At the RPBE on rescaled r²SCAN geometries level, a self-supporting film (orientation (110), thickness 0.8 nm) of Si2 Ti1 (space group #63) (14 atomic planes thick, silicon outermost on each side, initially 0.40 Å from the silicon plane beneath, conduction along [001] at 300 K) (remark: not checked against measurements) shows a ballistic conductance per unit width of 4.90 G₀/nm, a ballistic Landauer conductance per cross-sectional area G/A of 0.472 ×10¹⁵ S/m², a ratio of ballistic conductance per cross-sectional area to that of the bulk of 1.29 and a CRTA conductivity divided by the bulk value at identical τ of 0.787.
At the PBEsol on rescaled r²SCAN geometries level, a self-supporting film (orientation (0001), thickness 2.2 nm) of Nb1 Si2 (space group #180) (10 atomic layers thick, [10-10] transport direction, T = 300 K) (remark: not checked against measurements) shows a ballistic conductance per unit width for a Fermi level shift of -0.2 eV of 10.2 G₀/nm, a ballistic conductance per unit width for a Fermi level shift of -0.1 eV of 10.6 G₀/nm, a ballistic conductance per unit width for a Fermi level shift of +0.1 eV of 9.60 G₀/nm and a ballistic conductance per unit width for a Fermi level shift of +0.2 eV of 9.33 G₀/nm.
At the PBEsol on rescaled r²SCAN geometries level, a self-supporting film (orientation (111), thickness 1.82 nm) of Nb (space group #229) (19 atomic layers thick, [10-1] transport direction, T = 300 K) (remark: not checked against measurements; functionals differ widely on its moments) shows a ballistic conductance per unit width of 15.0 G₀/nm, a ballistic Landauer conductance per cross-sectional area G/A of 0.644 ×10¹⁵ S/m², a ratio of ballistic conductance per cross-sectional area to that of the bulk of 0.337 and a CRTA conductivity divided by the bulk value at identical τ of 0.140.
At the PBEsol + non-self-consistent spin-orbit coupling on rescaled r²SCAN geometries level, a free-standing 0.69 nm thick (010) film of PdSi (space group Pnma) (4 atomic layers, 300 K, current along [100]) (remark: not checked against measurements) shows a ballistic conductance per unit width for a Fermi level shift of -0.2 eV of 4.45 G₀/nm, a ballistic conductance per unit width for a Fermi level shift of -0.1 eV of 5.07 G₀/nm, a ballistic conductance per unit width for a Fermi level shift of +0.1 eV of 4.89 G₀/nm and a ballistic conductance per unit width for a Fermi level shift of +0.2 eV of 4.69 G₀/nm.
At the PBEsol on rescaled r²SCAN geometries level, a self-supporting film (orientation (112), thickness 0.66 nm) of Nb1 P1 (space group #109) (asymmetric slab of 6 atomic layers, ordered N adlayer of 3.4 atoms/nm² on the Nb-terminated top surface, T = 300 K, transport along [1-10]) (remark: not checked against measurements; functionals differ widely on its moments; very sensitive to the Fermi level) shows a ballistic conductance per unit width for a Fermi level shift of -0.2 eV of 2.23 G₀/nm, a ballistic conductance per unit width for a Fermi level shift of -0.1 eV of 2.02 G₀/nm, a ballistic conductance per unit width for a Fermi level shift of +0.1 eV of 3.22 G₀/nm and a ballistic conductance per unit width for a Fermi level shift of +0.2 eV of 3.41 G₀/nm.